Simulation summary

crystal, symmetry, theory, interband part of Im ε(ω) at a photon energy of 3 eV, interband part of Im ε(ω) at a photon energy of 5 eV
Sc3RhCu, "Cmcm, No. 63", r²SCAN, 8.2, 10
SrY4Al5, "P4/mmm, No. 123", r²SCAN, 14, 4.0